Within the RPA on the bulk modulus (on r2SCAN's orbitals), TaNbN2 (P-6m2, no. 187) is found to have a bulk modulus by the RPA of 347 GPa.
Zr5BN4 (I4/m, no. 87) was studied in the RPA on the bulk modulus (on r2SCAN's orbitals), where its bulk modulus by the RPA equals 250 GPa.
ScPtZn2 (Fm-3m) was studied in the RPA on the bulk modulus (on r2SCAN's orbitals), where its bulk modulus by the RPA equals 143 GPa.
Within the RPA on the bulk modulus (on r2SCAN's orbitals), TaRe4C5 (Amm2, no. 38) is found to have a bulk modulus by the RPA of 398 GPa.